DFT results

Ga1 Te4 Y5(001) (No. 87)
functional: RPBE
DFT (RPBE) adsorption energy for N*: -0.67 eV

La6RhBi3Se2 (C2/m), (10-1) surface
functional: RPBE
DFT (RPBE) adsorption energy for N*: -1.08 eV